Simulation summary

At the r2SCAN-L level, NaCl-type NpP shows a net moment of 1.9 μB/atom.